Computed values

crystal & theory & shortest distance to an B atom at the transition state of the lowest-barrier hop [angstrom] & height above the topmost atom of the clean surface at the saddle point of the lowest-barrier hop [angstrom] & Bader charge at the transition state for the most favourable hop [e] & magnitude of the adatom's Hirshfeld spin moment at the transition state of the lowest-barrier hop [μB] \\
\hline
single-atom Al on monolayer h-BN & r2SCAN+rVV10 & 2.97 & 2.87 & 0.07 & 0.81 \\